Within r²SCAN+rVV10, Ti2W3 (R-3m) (+2% biaxial strain in the (0001) plane) is found to have a mean density of states in a window of roughly ±0.2 eV centred on EF of 1.117 states/eV per atom.